| Crystal | Space group | Case | Theory | Electron mobility at 300 K (AMSET) [cm2/V·s] | AMSET-calculated n-type mobility at 300 K along the axis with the second-highest mobility [cm2/V·s] | Fraction of electron scattering due to polar phonons in the pure crystal at 300 K [%] | Polar optical phonon scattering rate of electrons in the pure crystal at 300 K [per ps] | μn from AMSET at 300 K and 10¹⁹ electrons/cm³ [cm2/V·s] | AMSET n-type conductivity at 300 K for n = 10¹⁹ cm⁻³ [S/cm] |
|---|---|---|---|---|---|---|---|---|---|
| Co3RhSn3Ge3Te6 | R-3 | temperature: 300, bands: hse06, carriers: electrons, doping: 19 | AMSET without the carriers' screening of phonons (r2SCAN's bands fitted to HSE06's, with spin-orbit coupling) | 53 | 55 | 87 | 25.1 | 39 | 62 |
| Sr₃Hg₃Sb₄ | I4̄3d | temperature: 300, bands: hse06, carriers: electrons, doping: 19 | AMSET without the carriers' screening of phonons (r2SCAN's bands fitted to HSE06's, with spin-orbit coupling) | 665 | 665 | 98 | 16.1 | 556 | 891 |